{"compound": "hexagonal W2N", "space_group": "P63/mmc", "system": "neutral interstitial Xe atom, supercell of 24 atoms", "method": "DFT (r2SCAN)", "maximum host-atom displacement Δr_max [Å]": 2.996}
{"compound": "InAlP2", "space_group": "Pmm2", "system": "neutral O interstitial, 24-atom cell", "method": "DFT (r2SCAN)", "maximum host-atom displacement Δr_max [Å]": 0.423}
{"compound": "tetragonal WOI3", "space_group": "P42/mnm", "system": "neutral O self-interstitial, supercell of 40 atoms", "method": "r²SCAN+rVV10", "maximum host-atom displacement Δr_max [Å]": 1.513}
{"compound": "orthorhombic Cd4SSe2Te", "space_group": "Amm2", "system": "neutral Te self-interstitial, supercell of 32 atoms", "method": "hybrid DFT (HSE06)", "maximum host-atom displacement Δr_max [Å]": 0.879}
{"compound": "triclinic Sc8RuCu2", "space_group": "P-1", "system": "neutral Sc self-interstitial, supercell of 33 atoms", "method": "DFT (r2SCAN)", "maximum host-atom displacement Δr_max [Å]": 1.483}
{"compound": "trigonal Ti5NbC2N4", "space_group": "P3m1", "system": "neutral N monovacancy (site 4 of 4), supercell of 48 atoms", "method": "DFT (r2SCAN)", "remark": "doubtful: the cells may differ in a second way, such as a distortion that only some of them made, so their differences needn't come from the stated change", "maximum host-atom displacement Δr_max [Å]": 0.130}
{"compound": "orthorhombic WMo3S2Te6", "space_group": "Imm2", "system": "neutral W self-interstitial, supercell of 24 atoms", "method": "r²SCAN+rVV10", "remark": "doubtful: the cells may differ in a second way, such as a distortion that only some of them made, so their differences needn't come from the stated change", "maximum host-atom displacement Δr_max [Å]": 1.259}
{"compound": "hexagonal Ba3In3Ga2", "space_group": "P63/mmc", "system": "neutral interstitial N atom, supercell of 32 atoms", "method": "DFT (r2SCAN)", "maximum host-atom displacement Δr_max [Å]": 0.606}